Simulation summary

formula & method & interfacial separation [Å] \\
\hline
C(001) (diamond structure) with a Tl(0001) overlayer & r2SCAN+rVV10 & 2.10 \\
Sn(100) on Mg2SiO4(100) (olivine structure) & r2SCAN+rVV10 & 2.58 \\
Au(111) on CaWO4(112) (scheelite structure) & r2SCAN+rVV10 & 1.98 \\
ZrO$_{2}$(001) (tetragonal zirconia structure) with a Bi(0001) overlayer & r2SCAN+rVV10 & 2.57 \\
NaTaO$_{3}$(120) (orthorhombic perovskite type) with a Pt(111) overlayer & r2SCAN+rVV10 & 1.87 \\
Rh(111) on Al2O3(0001) (corundum structure) & r2SCAN+rVV10 & 2.17 \\
ReB$_{2}$(10−10) (rhenium diboride type) with an Al$_{3}$Sc(111) overlayer & r2SCAN+rVV10 & 1.92 \\
ZrO$_{2}$(101) (tetragonal zirconia structure) with an Ag(001) overlayer & r2SCAN+rVV10 & 2.15 \\